Calculated properties

| formula | space group | system | theory | mean surface energy [J/m²] | mean tensile surface stress averaged over directions [N/m] |
|---|---|---|---|---|---|
| Ni2Zr(110) slab | Fd-3m | outermost layer half a layer of Ni, subsurface ZrNi | r²SCAN | 2.20 | 1.1 |